Calculated properties

Ca2MgPt3Si4 (space group P-4m2, No. 115)
functional: r2SCAN
interband ε2 (3 eV): 6.1
interband ε2 (5 eV): 7.1

YAg2 (space group Imma, No. 74)
functional: r2SCAN
interband ε2 (0.5 eV): 87
interband ε2 (0.75 eV): 57
interband ε2 (1 eV): 40
interband ε2 (1.25 eV): 30
interband ε2 (1.5 eV): 22
interband ε2 (2 eV): 8.4

Ca2Ir4PtB4 (space group Fmmm)
functional: r2SCAN
interband ε2 (3 eV): 11
interband ε2 (5 eV): 8.1

Pt5AlGe (space group P4/mmm)
functional: r2SCAN
interband ε2 (0.5 eV): 30
interband ε2 (0.75 eV): 22
interband ε2 (1 eV): 19
interband ε2 (1.25 eV): 25
interband ε2 (1.5 eV): 44
interband ε2 (2 eV): 32